With r2SCAN+rVV10, we obtain for LuHCl in R-3m a plasma frequency of 1.64 eV, a rms Fermi velocity of 3.32 ×10⁵ m/s, a resistivity times mean free path of 74.2 ×10⁻¹⁶ Ω m², a lowest plasma frequency of 0.41 eV, a highest plasma frequency of 1.98 eV and a resistivity times mean free path along best axis of 52.1 ×10⁻¹⁶ Ω m².
Calculations on Th2In in I4/mcm with r²SCAN yield a plasma frequency of 3.45 eV, a rms Fermi velocity of 4.24 ×10⁵ m/s, a resistivity times mean free path of 18.7 ×10⁻¹⁶ Ω m², a lowest plasma frequency of 3.09 eV, a highest plasma frequency of 4.09 eV and a resistivity times mean free path along best axis of 13.9 ×10⁻¹⁶ Ω m².
Calculations on TaHS in P-3m1 with r2SCAN+rVV10 yield a plasma frequency of 0.89 eV, a rms Fermi velocity of 1.70 ×10⁵ m/s, a resistivity times mean free path of 134 ×10⁻¹⁶ Ω m², a lowest plasma frequency of 0.35 eV, a highest plasma frequency of 1.06 eV and a resistivity times mean free path along best axis of 100 ×10⁻¹⁶ Ω m².
Calculations on ZrGa2Al6 in C2/m with r²SCAN yield a plasma frequency of 5.46 eV, a rms Fermi velocity of 7.65 ×10⁵ m/s, a resistivity times mean free path of 13.8 ×10⁻¹⁶ Ω m², a lowest plasma frequency of 4.41 eV, a highest plasma frequency of 6.28 eV and a resistivity times mean free path along best axis of 11.3 ×10⁻¹⁶ Ω m².
With r2SCAN+rVV10, we obtain for PtUSe4 in P2/m a plasma frequency of 1.95 eV, a rms Fermi velocity of 2.99 ×10⁵ m/s, a resistivity times mean free path of 41.9 ×10⁻¹⁶ Ω m², a lowest plasma frequency of 1.03 eV, a highest plasma frequency of 2.44 eV and a resistivity times mean free path along best axis of 28.8 ×10⁻¹⁶ Ω m².
Calculations on Sc5Ta in Amm2 with r²SCAN yield a plasma frequency of 2.47 eV, a rms Fermi velocity of 2.37 ×10⁵ m/s, a resistivity times mean free path of 19.9 ×10⁻¹⁶ Ω m², a lowest plasma frequency of 1.86 eV, a highest plasma frequency of 2.85 eV and a resistivity times mean free path along best axis of 15.2 ×10⁻¹⁶ Ω m².
Calculations on Sr2YbCu2O4Cl2 in I4/mmm with r2SCAN+U yield a plasma frequency of 1.56 eV, a rms Fermi velocity of 1.36 ×10⁵ m/s, a resistivity times mean free path of 67.9 ×10⁻¹⁶ Ω m², a lowest plasma frequency of 0.07 eV, a highest plasma frequency of 1.91 eV and a resistivity times mean free path along best axis of 45.5 ×10⁻¹⁶ Ω m².
Calculations on BaPa2Se5 in I4/mcm with r2SCAN+rVV10 yield a plasma frequency of 0.65 eV, a rms Fermi velocity of 1.08 ×10⁵ m/s, a resistivity times mean free path of 130 ×10⁻¹⁶ Ω m², a lowest plasma frequency of 0.41 eV, a highest plasma frequency of 0.75 eV and a resistivity times mean free path along best axis of 103 ×10⁻¹⁶ Ω m².
With r²SCAN, we obtain for Hf4W2C3P3 in C2/c a plasma frequency of 2.89 eV, a rms Fermi velocity of 4.27 ×10⁵ m/s, a resistivity times mean free path of 26.4 ×10⁻¹⁶ Ω m², a lowest plasma frequency of 2.52 eV, a highest plasma frequency of 3.18 eV and a resistivity times mean free path along best axis of 22.0 ×10⁻¹⁶ Ω m².
Calculations on Ni5AlAs2 in Immm with r²SCAN yield a plasma frequency of 4.21 eV, a rms Fermi velocity of 3.45 ×10⁵ m/s, a resistivity times mean free path of 10.8 ×10⁻¹⁶ Ω m², a lowest plasma frequency of 3.20 eV, a highest plasma frequency of 5.09 eV and a resistivity times mean free path along best axis of 7.84 ×10⁻¹⁶ Ω m².
Calculations on ordered Pd7Sb0.5As0.5 in Amm2 with r²SCAN yield a plasma frequency of 3.29 eV, a rms Fermi velocity of 2.72 ×10⁵ m/s, a resistivity times mean free path of 14.1 ×10⁻¹⁶ Ω m², a lowest plasma frequency of 3.14 eV, a highest plasma frequency of 3.46 eV and a resistivity times mean free path along best axis of 13.2 ×10⁻¹⁶ Ω m².
With r²SCAN, we obtain for V7Ru6B8 in P6/m a plasma frequency of 2.41 eV, a rms Fermi velocity of 2.45 ×10⁵ m/s, a resistivity times mean free path of 22.8 ×10⁻¹⁶ Ω m², a lowest plasma frequency of 1.54 eV, a highest plasma frequency of 3.57 eV and a resistivity times mean free path along best axis of 11.3 ×10⁻¹⁶ Ω m².